First-principles data

We ran ωB97X-V on the initial complex of ReCl5 with SiH2I2 on the gas-phase ligand-exchange pathway to ReCl4I + SiH2ClI (multiplicity = 3) and found that its r_Re–Cl (bond cleaved in the reaction) is 2.33 angstrom, its Re-Cl MBO (bond broken on reaction) is 0.95, its r_Si–I (bond cleaved in the reaction) is 2.47 angstrom, its Si-I MBO (bond broken on reaction) is 1.00, its r_Re–I (bond formed during the reaction) is 3.07 angstrom and its Mayer bond order of the new Re–I bond made by the reaction is 0.43.